Calculations on orthorhombic Cu2FBr (Pmmn) with PBE yield a mean atomic volume of 15.7 Å³/atom.
Calculations on orthorhombic YSc4GaN6 (Cmmm) (+0.8% biaxial strain in the (010) plane) with PBEsol yield a calculated lowest direct band-gap energy E_dir of 0.332 eV.
Calculations on CdZnO2 (R3m) (+3% biaxial strain in the (10-10) plane) with HSE03 (remark: doubtful: the step to a band edge, which was taken from another method's bands, may not hold here) yield a calculated band gap of 0.95 eV.
Calculations on orthorhombic Fe2PdZn (Pmm2) with PBE yield a largest on-site spin moment of 2.610 μB.